Computed values

| formula | symmetry | case | method | remark | γ<sub>surf</sub> [J/m2] |
|---|---|---|---|---|---|
| (11$\bar{2}$0)-oriented CN$_{2}$Nb$_{2}$W surface | P3m1, no. 156 | 5.9 Å thick layer | PBE | - | 2.99 |
| tetragonal BaSrBiCl(110) surface | P4/mmm, tetragonal | 13.2 Å thick layer | PBE+D3(BJ) | doubtful: it includes the strain energy of another functional's geometry | 0.34 |